Computed values

## AuLiScSn [F-43m, No. 216]
r²SCAN results
formation energy: -0.55 eV/atom

## Ga2Se3 [R-3m, No. 166]
PBE+D3(BJ) results
formation energy: -0.45 eV/atom
expt.: Ga2Se3 (phase not stated): formation enthalpy = -406 kJ/mol (298 K, emf cell)

## GeO8SiZn4 [I-4, No. 82]
PBEsol+D3 results
remark: doubtful: it includes the strain energy of another functional's geometry
formation energy: -1.85 eV/atom

## PbSnO2S [Amm2]
GGA-PBE results
formation energy: -0.87 eV/atom

## Hf3S8V [P2/m, No. 10]
DFT-LDA results
remark: doubtful: it includes the strain energy of another functional's geometry
formation energy: -1.47 eV/atom

## Mg2CdHgTe4 [Cm]
GGA-PBE results
remark: doubtful: it includes the strain energy of another functional's geometry
formation energy: -0.57 eV/atom

## ClSbSr2 [P3m1, No. 156]
PET-OMat-S (machine-learned potential) results
formation energy: -1.60 eV/atom

## GeF2 [Fm-3m]
rev-vdW-DF2 results
formation energy: -2.03 eV/atom
expt.: GeF2 (P212121): formation enthalpy = -157.3 kcal/mol (single crystal, 298 K, fluorine bomb calorimetry)

## Cu2MnS4Sn [Fmm2, No. 42]
GGA-PBEsol results
formation energy: -0.41 eV/atom

## NTa [P6_3/mmc, No. 194]
GGA-PBEsol results
formation energy: -1.15 eV/atom
expt.: NTa (phase not stated): formation enthalpy = -252.3 kJ/mol (298 K)

## O2PbSTi [P4/mmm, No. 123]
SevenNet-l3i5 (machine-learned potential) results
formation energy: -1.72 eV/atom

## MoTe4W [P-6m2, No. 187]
GGA-PBE results
remark: doubtful: it includes the strain energy of another functional's geometry
formation energy: -0.09 eV/atom